## (2×2)-O/Ru(0001) (0.25 ML, hcp hollow), surface Ru atom (bonded to O and 9 Ru, and to 2 C of the adsorbate; 0.9 Å below the adsorbate-free surface's top heavy atom) beside intact adsorbed CoCp(CO)2, areal coverage of 0.99 per square nanometer
RPBE ΔSCF on r2SCAN+rVV10 geometries results
remark: its lab check passed, but had no case like this
Ru 3d5/2 binding energy (referenced to the Fermi level, calibrated to one measured line): 280.19 eV
Ru 3d5/2 relative binding energy (substrate line set to zero): 0.20 eV